Calculated properties

We ran MACE-MPA-0 (machine-learned potential) on Mg3NiO4 [Cmmm] and found that its Hill shear modulus is 108.8 GPa, its Young's modulus E in the Hill approximation is 265.7 GPa, its Poisson's ratio from the Hill-averaged bulk and shear moduli is 0.221, its polycrystalline longitudinal sound velocity is 8.498 km/s, its polycrystalline transverse sound velocity is 5.086 km/s and its elastic Debye temperature θ_D is 787.0 K.
We ran PET-OMat-S (machine-learned potential) on trigonal Mo₂ZrSiC₄ [P3m1] and found that its Hill shear modulus is 71.41 GPa, its Young's modulus E in the Hill approximation is 189.9 GPa, its elastic tensor component C11 is 321.8 GPa, its elastic tensor component C12 is 187.0 GPa, its elastic tensor component C13 is 110.6 GPa and its elastic tensor component C33 is 250.8 GPa.
We ran PET-OMat-S (machine-learned potential) on monoclinic In₃MnZr [P2/m] (remark: not the ground state) and found that its Hill shear modulus is 34.28 GPa, its Young's modulus E in the Hill approximation is 87.91 GPa, its largest normal-mode wavenumber at the simulation cell's Brillouin-zone center is 185.8 cm^-1, its energy relative to the composition-weighted average of Mn₂In₃ and Zr₂In₃ in their P4/m forms is 6.271 meV/atom, its Poisson's ratio from the Hill-averaged bulk and shear moduli is 0.282 and its polycrystalline longitudinal sound velocity is 3.837 km/s.
We ran PET-OMat-S (machine-learned potential) on triclinic BiLa₄Sb₂Te [P-1] and found that its Hill shear modulus is 26.18 GPa, its Young's modulus E in the Hill approximation is 66.82 GPa, its largest normal-mode wavenumber at the simulation cell's Brillouin-zone center is 133.2 cm^-1, its Poisson's ratio from the Hill-averaged bulk and shear moduli is 0.276, its polycrystalline longitudinal sound velocity is 3.561 km/s and its polycrystalline transverse sound velocity is 1.980 km/s.
When orthorhombic Sn₃AlZn₄Ca₂ [C222] is calculated with MACE-MPA-0 (machine-learned potential), the Hill shear modulus is 20.59 GPa, the Young's modulus E in the Hill approximation is 53.87 GPa, the largest normal-mode wavenumber at the simulation cell's Brillouin-zone center is 229.0 cm^-1, the energy relative to the composition-weighted average of CaZn₂Al₂ and CaZn₂Sn₂ in their I4/mmm forms is 1.774 meV/atom, the Poisson's ratio from the Hill-averaged bulk and shear moduli is 0.308 and the polycrystalline longitudinal sound velocity is 3.739 km/s.
We ran PET-OMat-S (machine-learned potential) on tetragonal AgCoZr₄ [P4/mmm] and found that its Hill shear modulus is 37.06 GPa, its Young's modulus E in the Hill approximation is 99.10 GPa, its elastic tensor component C11 is 167.6 GPa, its elastic tensor component C12 is 63.92 GPa, its elastic tensor component C13 is 79.39 GPa and its elastic tensor component C33 is 133.1 GPa.
We ran PET-OMat-S+D3(BJ) (machine-learned potential) on monoclinic Ga₈SeS₇ [Cm] and found that its Hill shear modulus is 23.23 GPa, its Young's modulus E in the Hill approximation is 57.34 GPa, its largest normal-mode wavenumber at the simulation cell's Brillouin-zone center is 355.6 cm^-1, its energy relative to the composition-weighted average of GaSe and GaS in their P63/mmc forms is 3.544 meV/atom and its Poisson's ratio from the Hill-averaged bulk and shear moduli is 0.234.
When RhIn2 [Fm-3m] is calculated with PET-MAD-S 1.6 (machine-learned potential), the Hill shear modulus is 23.57 GPa, the Young's modulus E in the Hill approximation is 65.65 GPa, the elastic tensor component C11 is 141.5 GPa, the elastic tensor component C12 is 82.51 GPa, the elastic tensor component C44 is 20.28 GPa and the Poisson's ratio from the Hill-averaged bulk and shear moduli is 0.393.